Simulation summary

When orthorhombic lanthanum cuprate (Cmce, no. 64) (ε_biax = -1.5% in the (001) plane) is calculated with r2SCAN meta-GGA, the electronic DOS in a window of about ±0.4 eV centered on the Fermi energy is 0.147 states/eV per atom, the total energy per atom referenced to zero strain is 4.740 meV per atom and the average in-plane stress (tensile positive) is -3.528 GPa.

We ran GGA-PBEsol on tetragonal ScRhNiSn (I-4m2, no. 119) (at the lattice parameters of ScRhPtSn) (remark: doubtful: the average over energy may be far from the value at the Fermi level itself, and can even change the other way) and found that its electronic DOS in a window of about ±0.2 eV centered on the Fermi energy is 0.665 states/eV per atom.

We ran r2SCAN meta-GGA on orthorhombic Hf2SnGeO8 (Cmmm, no. 65) (at the lattice parameters of Hf2TiGeO8) and found that its bulk modulus B_0 is 272 GPa.

We ran HSE06 hybrid DFT on trigonal SnAs4Se7 (P-3m1, no. 164) (remark: doubtful: it includes the strain energy of another functional's geometry) and found that its ΔH_f is -0.08 eV atom⁻¹.

We ran GGA-PBEsol on tetragonal La2CoIr3B4C2 (P-4m2, no. 115) and found that its electronic DOS in a window of about ±0.4 eV centered on the Fermi energy is 0.561 states/eV per atom and its configurational energy (C222 ordering taken as zero) is -2.478 meV per atom.

When triclinic Mg2CdCo2O5 (P1, no. 1) is calculated with PBE+U, the lattice parameter a is 4.393 Å, the b lattice parameter is 5.368 Å and the unit-cell edge length c is 5.376 Å.

When trigonal HfZrVS6 (P3m1, no. 156) is calculated with rev-vdW-DF2, the average volume per atom is 20.5 Å³/atom.

We ran WC on hexagonal Zr4O2SbS (P-6m2, no. 187) (remark: doubtful: it includes the strain energy of another functional's geometry) and found that its ΔH_f is -1.77 eV atom⁻¹.